Q: What does GGA-PBEsol give for the (1 1 0) facet of ordered Hf₀.₂Ti₀.₈C (I4/m) (9.8 Å slab)?
A: The E_surf is 2.8 J/m2.

Q: What does r2SCAN meta-GGA give for the (001) surface of Ir4InSe8 (F-43m) (10.6 Å film)?
A: The average nearest-neighbor distance is 2.460 Å, the slab thickness between the outermost nuclei is 8.447 Å and the shortest nearest-neighbor distance is 2.371 Å.

Q: What does HSE06 hybrid DFT give for Pt_{Ag} (13-fold site) in Ag₂Cu (P4/nmm) (site fraction 1/16)?
A: The substitution energy E_sub is -0.5 eV.

Q: What does r2SCAN meta-GGA give for the (1 1 0) facet of HfNbSnTi (P4mm) (7.4 Å slab)?
A: The work function Φ is 4.4 eV.

Q: What does r2SCAN meta-GGA give for SiTi₂Zn₅ (Pbam) (remark: without LO-TO splitting)?
A: The highest-frequency Γ mode without LO–TO splitting is 366 cm^-1.

Q: What does GGA-PBEsol give for neutral Alᵢ in AlF₆MnTl (P312) (27-atom simulation cell) (remark: doubtful: the cell isn't fully relaxed)?
A: The net spin magnetisation per cell is 14 μB and the largest atomic spin magnetic moment is 4.259 μB.

Task: estimate the HSE06+D3(BJ) result for Al_{Ga} (next to 1 Ga and 3 S) in Ga₃InSSe₃ (R3m) (site fraction 1/12).
Answer: calculated largest energy gap near the Fermi level 1.730 eV and calculated E_gap (HOMO-LUMO) 1.730 eV

Task: estimate the r2SCAN meta-GGA result for ZnCdHg8S4Se6 (C222) (remark: doubtful).
Answer: ΔH_f -0.3 eV atom⁻¹

Task: estimate the r2SCAN+rVV10 result for CuOSSc (R3̄m).
Answer: atomic volume 13 Å³ per atom

Task: estimate the r2SCAN meta-GGA result for La5IrGa2 (Pbam).
Answer: ΔH_f -0.6 eV atom⁻¹

Q: What does r2SCAN+D3(BJ)-ATM give for S substituting for O in LuScO2 (R-3m) (6.25% S) (remark: doubtful)?
A: The calculated E_gap (HOMO-LUMO) is 0.000 eV.

Task: estimate the PBEsol+DMFT result for Al₄CrMoRu₆ (Amm2).
Answer: highest long-lived on-site d-electron moment in the paramagnetic (PM) phase 1.702 μB, maximum instantaneous local moment of a d shell 2.497 μB and m*/m_band 2.249

Q: What does GGA-PBEsol give for neutral V_{Ti} (site 3 of 3) in CrN₆Ti₃Zr₂ (Amm2) (relative to the pure elements, supercell of 24 atoms)?
A: The formation energy is 3.6 eV.

Task: estimate the HSE06 hybrid DFT result for ordered AlP₀.₅As₀.₅ (P1).
Answer: calculated largest energy gap near the Fermi level 2.383 eV and calculated E_gap (HOMO-LUMO) 2.383 eV

Task: estimate the HSE06 hybrid DFT result for Sc_{Hf} in AlHfPd₆ (P4/mmm) (site fraction 1/4).
Answer: DOS near E_F (about ±0.4 eV) 0.356 states/eV per atom

Task: estimate the rev-vdW-DF2 result for ZrTiN (Pmmn).
Answer: DOS near E_F (about ±0.4 eV) 0.711 states/eV per atom

Q: What does HSE03 give for the (0 0 1) facet of CuHf₆Zn₅ (Immm) (20.7 Å slab)?
A: The work function Φ is 4.4 eV.

Task: estimate the optB88-vdW result for the (0 0 1) facet of Au₅Sn₄ (I4/m) (8.1 Å slab).
Answer: work function Φ 4.7 eV

Q: What does SevenNet-0 (machine-learned potential) give for Co_{Ni} in Cu₅Ni₂Pt (Pbam) (site fraction 1/8)?
A: The substitution energy E_sub is 0.4 eV.

Q: What does GGA-PBEsol give for RuSn (Cmmm)?
A: The DOS near E_F (about ±0.4 eV) is 1.221 states/eV per atom, the spin polarization near the Fermi level is -10.69 % and the largest atomic spin magnetic moment is 0.403 μB.

Task: estimate the PBEsol+DMFT result for Nb_{Ti} in Heusler AlCo₂Ti (Fm3̄m) (site fraction 1/8).
Answer: highest long-lived on-site d-electron moment in the paramagnetic (PM) phase 0.391 μB and maximum instantaneous local moment of a d shell 1.702 μB

Task: estimate the vdW-DF-cx result for Co_{Ag} in AgCNO (P2₁/m) (site fraction 1/8).
Answer: calculated E_gap (HOMO-LUMO) 0.392 eV

Q: What does vdW-DF3-opt1 give for the (11-20) surface of Mo2Ru3Ni (P3m1) (8.1 Å film) (remark: doubtful: it includes the strain energy of another functional's geometry)?
A: The E_surf is 3.0 J/m2.

Task: estimate the HSE06 hybrid DFT result for Bi_{Si} (site 2 of 2) in CaIr₄Si₄Zr (P4/mmm) (site fraction 1/16).
Answer: DOS near E_F (about ±0.4 eV) 0.214 states/eV per atom